Computed values

clean cobalt (0001) surface, reaction Ru(EtCp)2 → C14H17Ru* + H* (by C-H scission; Ru(EtCp)2 = bis(ethylcyclopentadienyl)ruthenium) at a full inhibitor layer of acetylacetone (enol) (bound by Hacac → C5H7O2* + ½ H2; 2.7 per nm²), less one molecule per cell,, surface cell area 1.47 nm² / r2SCAN+rVV10 (remark: not checked against measurements; the inhibitors move aside, over an unknown barrier) / reaction energy from the separated reactants to the adsorbed products: -0.76 eV
reaction Al(N(CH3)2)2Cl* → Al(N(CH3)2)Cl* + N(CH3)2* on Al-terminated θ-CuAl2(001) / r2SCAN+rVV10//rev-vdW-DF2 (remark: this method puts whole depositions too far uphill) / Δ_rE for separately adsorbed species: 0.26 eV
surface reaction CH₃C(C)C(C)CHCHCC(ads) + O(ads) → CH₂C(C)C(C)CHCHCC(ads) + OH(ads) on Ru(0001) / optB88-vdW//rev-vdW-DF2 (remark: not checked against measurements) / Δ_rE for separately adsorbed species: 0.70 eV
adsorbate-free Al(111), reaction MoOCl4 → MoOCl3* + Cl* (dissociative adsorption), 1.10 nm² supercell / rev-vdW-DF2//r2SCAN+rVV10 (remark: not checked against measurements) / overall reaction energy, from the separated reactants to the product: -3.12 eV
H-passivated Si(100)-2×1 with each dimer atom bonded to one H, reaction [C4H9O3P]H* + HfCl4 → [C4H9O3P]HfCl3* + HCl at a full inhibitor layer of butylphosphonic acid (bound by BuPO3H2 + H* → PC4H10O3* + H2; 5.1 per nm²), less one molecule per cell,, surface cell area 1.18 nm² / ωB97M-V//r2SCAN+rVV10 (remark: not checked against measurements) / reaction energy between isolated reactants and isolated products: -0.01 eV
reaction Nb(CH₃)₃Cl₂* + SiCl₃* → Nb(CH₃)₃Cl* + SiCl₄* on the Si-terminated NbSi₂(101̄2) surface / RPBE//rev-vdW-DF2 (remark: this method puts whole depositions too far uphill) / Δ_rE for separately adsorbed species: -0.36 eV
surface reaction IrHCl₂(ads) + H(ads) → IrCl₂(ads) + H₂(ads) on Ir(111) / optB88-vdW//rev-vdW-DF2 (remark: this method puts whole depositions too far uphill; a bond is so stretched that an adsorbate may be little more than its pieces) / Δ_rE for separately adsorbed species: 0.98 eV
aminated monoclinic HfO₂(001) with bridging NH₂ and OH densities of 3.8 and 3.8 nm⁻², etch step *Hf + *OH + HF(g) + H2O(g) → *Hf-F + H2O(g) + H2O(g) (HF turning OH into H2O, with H2O as the proton's relay), 1.06 nm² supercell / HSE06-D3(BJ)//r2SCAN+rVV10 (remark: not checked against measurements; other bonds change too; the surface is metastable, as it has a lower form) / ΔE (separated reactants → separated products): -0.25 eV / ΔE_rxn (separated reactants → adsorbed products, before desorption): -1.81 eV / E_des,total (both gaseous products): 1.55 eV
the reaction SiI2OC(CH3)(CHC(CH3)(O))* → SiIOC(CH3)(CHC(CH3)(O))* + I* on Si-terminated CoSi2(111) / optB88-vdW//rev-vdW-DF2 (remark: not checked against measurements) / Δ_rE for separately adsorbed species: -0.25 eV
amorphous Ta2O5 with 4.7 OH per nm², reaction O-H* + HfCp2Cl2 → O-Hf(C5H5)2Cl* + HCl (HfCp2Cl2 = dichlorobis(cyclopentadienyl)hafnium), 1.27 nm² cell / ωB97M-V//r2SCAN+rVV10 (remark: not checked against measurements; one patch of a glass that a learned potential made; the slab has a lower form) / reaction energy from the separated reactants to the adsorbed products: -0.98 eV / reaction energy between isolated reactants and isolated products: -0.60 eV / net reaction energy with reactants and products at infinite separation and the surface annealed: -0.72 eV / ΔE_des (gaseous product): 0.38 eV
methylated amorphous SiO2 (a model of SiOCH), with 2.8 Si-CH3 and 1.4 OH per nm², reaction O-H* + HfCp2Cl2 → O-Hf(C5H5)2Cl* + HCl (HfCp2Cl2 = dichlorobis(cyclopentadienyl)hafnium), 1.45 nm² cell / rev-vdW-DF2//r2SCAN+rVV10 (remark: not checked against measurements; one patch of a glass that a learned potential made; the slab may have a lower form) / reaction energy from the separated reactants to the adsorbed products: -0.49 eV / reaction energy between isolated reactants and isolated products: -0.09 eV / net reaction energy with reactants and products at infinite separation and the surface annealed: -0.24 eV / ΔE_des (gaseous product): 0.40 eV
splitting of SiClN(CH₃)₂* into N(CH₃)₂* and SiCl* on the TaSi₂(101̄2) surface with silicon as the outermost layer / RPBE//rev-vdW-DF2 (remark: not checked against measurements) / Δ_rE for separately adsorbed species: -0.24 eV
SiFCH₃ dissociation into CH₃ and SiF on the Ni-terminated (100) surface of δ-Ni₂Si (lattice axes b < a < c) / r2SCAN+rVV10//rev-vdW-DF2 (remark: not checked against measurements) / Δ_rE for separately adsorbed species: 0.45 eV
dissociation of adsorbed SiBr₂Cl₂ into SiBr₂Cl* and Cl* on Si-terminated Mo₅Si₃(110) / r2SCAN+rVV10//rev-vdW-DF2 (remark: not checked against measurements) / Δ_rE for separately adsorbed species: -1.62 eV
CH(ads) → C(ads) + H(ads) on TiN(100) with N/Ti termination / rev-vdW-DF2 (remark: not checked against measurements) / Δ_rE for separately adsorbed species: 1.04 eV
the reaction Co(Me-amd)2* → Co(Me-amd)* + Me-amd* on Al/Co-terminated CoAl(110), Me-amd: N,N'-dimethylacetamidinate / RPBE//rev-vdW-DF2 (remark: this method puts whole depositions too far uphill) / Δ_rE for separately adsorbed species: -0.66 eV